Calculated properties

HSE06 ΔSCF on r²SCAN+rVV10 geometries predicts that a surface O atom (bonded to Zn, and to C of the adsorbate; accepting an H bond from O; 0.6 Å above the adsorbate-free surface's top heavy atom) beside intact adsorbed CO on hydroxylated (0001) surface of wurtzite ZnO with 5.6 bridging OH groups per nm² (coverage = 0.92/nm2) (remark: the slab has an unscreened polarization field; the slab's own field lowers the top's lines by roughly 0.2 eV against the substrate's; a bond of the surface opens) has an E_B(O 1s) (adsorbate-free surface E_vac = 0, calibrated to one experimental line) of 534.27 eV and a ΔBE(O 1s) vs. the substrate peak of 1.16 eV.
BEEF-vdW on rev-vdW-DF2 geometries gives an ordered monolayer of the carboxylic acid C12H25NO2 (R-COOH → RCOO* + H*, R = 11-aminoundecyl, H* on a surface anion) on bare GaN(10-10) (3.04 molecules per nm², 1 per cell) (remark: this kind of calculation missed its lab check; such changes were mostly too negative) a coating-induced vacuum level shift without band bending of -1.36 eV.
G0W0@ωB97X-D3(BJ)//ωB97X-D3(BJ) predicts that gaseous Al(EtCp) (name: (ethylcyclopentadienyl)aluminium) (remark: not checked against measurements) has a binding energy of occupied level 14 counted down from the HOMO, degenerate levels counted once of 20.6 eV, a binding energy of occupied level 15 counted down from the HOMO, degenerate levels counted once of 22.5 eV, a binding energy of occupied level 16 counted down from the HOMO, degenerate levels counted once of 24.8 eV and a binding energy of occupied level 17 counted down from the HOMO, degenerate levels counted once of 27.3 eV.
HSE06 on r²SCAN geometries gives an O atom (bonded to 1 In and 3 Zn at 1.95 to 2.14 Å) in amorphous In-Zn mixed oxide with a molar In-to-Zn ratio of 1:2 (melt-quench model no. 7, without defects) (remark: such values missed their lab check; a learned potential made the glass) a C_Q(¹⁷O) of 2.54 MHz.
PBEsol on r²SCAN geometries predicts that Ga on Si's site in WSi2 (I4/mmm) (remark: not checked against measurements; may not be converged with the cell's size) has a heat of solution of gallium (references: bulk Ga and bulk Si) of 0.54 eV.
HSE06 on r²SCAN geometries gives an O atom (bonded to 2 Ga and 1 Zn at 1.81 to 1.96 Å) in amorphous phase of In-Ga-Zn-O with 1:4:1 cation stoichiometry (melt-quench model no. 5, without defects) (remark: such values missed their lab check; a learned potential made the glass) a C_Q(¹⁷O) of 6.29 MHz.
HSE06 gives the Si_Ga–Te_P center in zinc blende gallium monophosphide (minimum-energy configuration at every charge state) (remark: the pair may not be bound; not checked against measurements) a transition level (+2/0) above E_v of 1.48 eV, a pressure coefficient of the energy separation from the VBM up to the (+2/0) level of -8 meV/GPa and a pressure derivative of the (+2/0) level depth below the conduction-band minimum of -12 meV/GPa.
harmonic transition-state theory on rev-vdW-DF2 predicts that the reaction Rh(EtCp)(chd)* → Rh(cyclo[CH2CHCHCHCHCH])(EtCp)* + H* on Rh(111) (chd: 1,3-cyclohexadiene) (remark: this method missed its lab check on barriers; an adsorbate's ring lies on the surface, and has nearly left its metal) has a log10 of the reverse reaction rate per site in s⁻¹ at unit coverages and 300 °C of -13.0.